{"formula": "OH-terminated amorphous SiO2 (4.1 OH nm⁻²)", "case": "reaction [CH3O3S]* + Hf(NMe2)4 → NMe2* + [CH3O3S]Hf(NMe2)3 (Hf(NMe2)4 = tetrakis(dimethylamido)hafnium) at a full inhibitor layer of methanesulfonic acid (bound by MeSO3H + OH* → CH3SO3* + H2O; 3.4 per nm²), less one molecule per cell,, in-plane cell area 1.45 nm², pressure of the gas 10 Pa", "xc": "transition-state theory on rev-vdW-DF2//r2SCAN+rVV10", "remark": "not checked against measurements; a higher saddle may lie on the way; an unconfirmed saddle; one patch of a glass that a learned potential made; the separated products may be too high; the slab has a lower form; with estimated vibrations", "log10 of the net rate per site in s⁻¹ at 150 °C, ignoring competing reactions": -2.2, "log10 of the net rate per site in s⁻¹ at 250 °C, ignoring competing reactions": -2.6, "log10 of the net rate per site in s⁻¹ at 350 °C, ignoring competing reactions": -2.9}